Calculated properties

Crystal & Space group & System & Functional & Result & experiment \\
\hline
SrIr2Ge2 & No. 139 & - & r²SCAN+rVV10 & mass per unit volume 10.93 g/cm3; energy above the lowest-energy combination of other phases -101 meV per atom; cohesive energy (E_coh) 5.77 eV atom⁻¹; D(EF) 0.24 per eV per atom & - \\
Cs8FeAu8I16Br7 & No. 1 & - & r²SCAN+rVV10 & mass per unit volume 5.72 g/cm3; energy above the lowest-energy combination of other phases 84 meV per atom; cohesive energy (E_coh) 2.72 eV atom⁻¹; D(EF) 0.12 per eV per atom & - \\
Cd2Sn2SbAs3 & No. 5 & - & r²SCAN+rVV10 & mass per unit volume 5.69 g/cm3; energy above the lowest-energy combination of other phases 11 meV per atom; cohesive energy (E_coh) 2.83 eV atom⁻¹ & - \\
CuTi6N4 & No. 166 & - & DFT-r2SCAN & mass per unit volume 5.41 g/cm3; energy above the lowest-energy combination of other phases 109 meV per atom; cohesive energy (E_coh) 6.07 eV atom⁻¹; D(EF) 0.62 per eV per atom & - \\
CdZnS2 & P-4m2 & - & r²SCAN+rVV10 & mass per unit volume 4.56 g/cm3; energy above the lowest-energy combination of other phases 18 meV per atom; cohesive energy (E_coh) 3.15 eV atom⁻¹ & - \\
chalcopyrite cadmium silicon arsenide & No. 122 & - & DFT-r2SCAN & mass per unit volume 5.03 g/cm3; energy above the lowest-energy combination of other phases -48 meV per atom; cohesive energy (E_coh) 3.07 eV atom⁻¹ & density = 5.12 g/cm³ (chalcopyrite, X-ray density, X-ray diffraction) \\
Na7Sr8Mn8CuH48 & Imm2 & - & DFT-HSE06 & mass per unit volume 2.88 g/cm3; energy above the lowest-energy combination of other phases 27 meV per atom & - \\
PuAl4 & No. 74 & - & DFT-r2SCAN & mass per unit volume 6.22 g/cm3; energy above the lowest-energy combination of other phases 2 meV per atom; cohesive energy (E_coh) 3.84 eV atom⁻¹; D(EF) 0.67 per eV per atom & density = 6.117 g/cm³ (X-ray density) \\
Zn8Ti7VN16 & P1 & - & r²SCANh & mass per unit volume 4.96 g/cm3; energy above the lowest-energy combination of other phases 16 meV per atom & - \\
Ca2Ga3Ge & Pmm2 & - & r²SCAN+rVV10 & mass per unit volume 4.49 g/cm3; energy above the lowest-energy combination of other phases 9 meV per atom; cohesive energy (E_coh) 3.54 eV atom⁻¹; D(EF) 0.26 per eV per atom & - \\
alpha-zirconium & - & spin polarisation off & r²SCAN+rVV10 & mass per unit volume 6.51 g/cm3; cohesive energy (E_coh) 5.97 eV atom⁻¹; D(EF) 0.763 per eV per atom & Zr (P63/mmc): cohesive energy = 6.31 eV per atom (heat of atomization); Zr (hexagonal, P63/mmc): density = 6.52 g/cm³ (single crystal, 298 K) \\
SbS2 & No. 12 & - & rev-vdW-DF2 & mass per unit volume 4.35 g/cm3; energy above the lowest-energy combination of other phases 3 meV per atom & - \\
calcite-type gallium borate & No. 167 & - & DFT-r2SCAN & mass per unit volume 4.98 g/cm3; energy above the lowest-energy combination of other phases -28 meV per atom; cohesive energy (E_coh) 5.85 eV atom⁻¹ & - \\
ordered Hg0.25Cd0.75O & No. 221 & - & DFT-r2SCAN & mass per unit volume 9.34 g/cm3; energy above the lowest-energy combination of other phases 61 meV per atom; cohesive energy (E_coh) 2.87 eV atom⁻¹; D(EF) 0.12 per eV per atom & - \\
ScNi5 & No. 191 & - & DFT-r2SCAN & mass per unit volume 7.50 g/cm3; energy above the lowest-energy combination of other phases 14 meV per atom; cohesive energy (E_coh) 4.81 eV atom⁻¹; D(EF) 0.71 per eV per atom & - \\
LiSrHf7O16 & P1 & - & DFT-PBEsol & mass per unit volume 8.64 g/cm3; energy above the lowest-energy combination of other phases 79 meV per atom; D(EF) 0.30 per eV per atom & - \\